{"formula": "Co₃In₂O₈", "sg": "C2/m", "xc": "r2SCAN meta-GGA", "density ρ [g/cm³]": 6.58, "energy above the lowest-energy combination of other phases [meV/atom]": 7, "crystal binding energy relative to isolated atoms [eV per atom]": 4.68, "electronic DOS g(E_F) [per eV per atom]": 0.25}
{"formula": "Pt₅GaP", "sg": "P4/mmm", "xc": "r2SCAN meta-GGA", "bulk modulus B [GPa]": 237}
{"formula": "cadmium orthoborate (Cd₃(BO₃)₂)", "sg": "P-1", "case": "(111) facet", "xc": "r2SCAN+rVV10", "surface formation energy [J m-2]": 0.92}
{"formula": "PuAu₃", "sg": "Cmcm", "xc": "r2SCAN meta-GGA", "density ρ [g/cm³]": 16.36, "energy above the lowest-energy combination of other phases [meV/atom]": 13, "crystal binding energy relative to isolated atoms [eV per atom]": 3.91, "electronic DOS g(E_F) [per eV per atom]": 0.62}
{"formula": "delta-FeAl₃Si₂", "sg": "Pbcn", "xc": "DFT (PBEsol)", "bulk modulus B [GPa]": 125}
{"formula": "B-type Sc2O3", "sg": "C2/m", "case": "Sn on Sc's site", "xc": "the study of a defect (r2SCAN, against HSE06's band edges)", "ΔH_f of the defect at E_F = E_VBM + E_g/2 in its most favorable growth limit [eV]": 0.34}
{"formula": "bismuth oxysulfide (Bi₂O₂S)", "sg": "Pnnm", "case": "interstitial Li atom", "xc": "a hydrogen-like model (on r2SCAN's band mass)", "remark": "a hydrogen-like estimate", "donor CTL below the CB minimum [eV]": 0.00, "depth of the defect's deepest level from the nearer band edge [eV]": 0.00}
{"formula": "strontium scandate (SrSc₂O₄)", "sg": "Cmcm", "case": "(130) facet", "xc": "the study of adsorption in HSE06 (starting from r2SCAN's structures)", "hybrid-DFT (HSE06) adsorption energy for *F [eV]": 0.70}
{"formula": "Sc₂MgHf", "sg": "P4/mmm", "xc": "r2SCAN meta-GGA", "formation energy from the elements [eV per atom]": -0.02}
{"formula": "C15 MgCu₂", "xc": "RPBE", "E_ads(H) from RPBE [eV]": -0.308, "CO adsorption energy using the revised PBE functional of Hammer, Hansen and Nørskov [eV]": -0.86, "ΔE(*H) − ΔE(*CO) (GGA-RPBE) [eV]": 0.55}
{"formula": "Y3GaO", "sg": "Pnma", "xc": "r2SCAN meta-GGA", "net magnetic moment μ [μB per atom]": 0.39}
{"formula": "Ho₃CuSi₂", "sg": "Pnma", "xc": "r2SCAN meta-GGA", "density ρ [g/cm³]": 7.82, "energy above the lowest-energy combination of other phases [meV/atom]": -1, "electronic DOS g(E_F) [per eV per atom]": 0.58}
{"formula": "Hf2Bi", "sg": "C2/m", "xc": "r2SCAN+rVV10", "shear modulus [GPa]": 56, "E [GPa]": 143}
{"formula": "ScInF₆", "sg": "R-3", "xc": "r2SCAN meta-GGA", "formation energy from the elements [eV per atom]": -3.53}
{"formula": "V2WOs", "sg": "Fm-3m", "case": "(211) surface", "xc": "r2SCAN meta-GGA", "surface formation energy [J m-2]": 3.53}
{"formula": "half-Heusler MgCuSb", "sg": "F-43m", "xc": "HSE06 hybrid DFT", "computed E_g [eV]": 0.00}
{"formula": "W7Mo", "sg": "R-3m", "case": "(01-12) surface", "xc": "r2SCAN meta-GGA", "surface formation energy [J m-2]": 3.46}
{"formula": "orthorhombic perovskite SmRhO₃", "xc": "r2SCAN meta-GGA", "remark": "4f levels left out", "computed E_g [eV]": 1.01}
{"formula": "Ta4MoC4", "sg": "I4/m", "xc": "DFT (PBEsol)", "net magnetic moment μ [μB per atom]": 0.00}
{"formula": "W₅N₆", "sg": "P6₃/mcm", "xc": "r2SCAN meta-GGA", "formation energy from the elements [eV per atom]": -0.51}
{"formula": "U₂CoGe₂(001) surface", "sg": "C2/m", "xc": "r2SCAN meta-GGA", "electron work function [eV]": 3.86}
{"formula": "barium metavanadate (BaV₂O₆)", "sg": "C222", "xc": "r2SCAN+rVV10", "shear modulus [GPa]": 26, "E [GPa]": 68}
{"formula": "Cu₂MnSnTe₄", "sg": "I-42m", "xc": "r2SCAN meta-GGA", "average volume per atom [Å³/atom]": 29.4}
{"formula": "beta-manganese pyrovanadate", "sg": "C2/m", "xc": "r2SCAN+U+rVV10", "bulk modulus B [GPa]": 106}
{"formula": "ScZr₆N₈", "sg": "Fm-3m", "case": "compare: mixture", "xc": "BEEF-vdW against the same mixture relaxed again", "ΔE vs. competing-phase mixture (BEEF-vdW) [meV/atom]": 23}
{"formula": "B2 zirconium cobalt", "case": "transition: Curie", "xc": "r2SCAN disordered spins", "mean-field estimate of the Curie point from a disordered-spin calculation [K]": 733}
{"formula": "BiInTa₂O₈", "sg": "P2/c", "xc": "r2SCAN meta-GGA", "formation energy from the elements [eV per atom]": -2.52}
{"formula": "RbCrF₆", "sg": "R-3", "xc": "HSE06 hybrid DFT", "computed E_g [eV]": 2.94}
{"formula": "Ba3PbN", "sg": "P63/mmc", "xc": "r2SCAN meta-GGA", "formation energy from the elements [eV per atom]": -0.74}
{"formula": "LuBi(BO₃)₂", "sg": "R-3", "xc": "HSE06 hybrid DFT", "computed minimum direct band gap [eV]": 5.35, "computed band gap with SOC [eV]": 4.33, "density ρ [g/cm³]": 6.85, "energy above the lowest-energy combination of other phases [meV/atom]": 18}
{"formula": "DyAgSi", "sg": "P-62m", "xc": "r2SCAN meta-GGA", "average volume per atom [Å³/atom]": 19.8}
{"formula": "B20 cobalt monosilicide(100) surface", "sg": "P2₁3", "case": "sites: 1", "xc": "RPA, on RPBE's structures", "RPA adsorption energy of H₂O [eV]": -0.61, "RPA adsorption energy of NH₃ [eV]": -1.09, "ΔΔE_ads(H₂O − NH₃) at the RPA level [eV]": 0.49}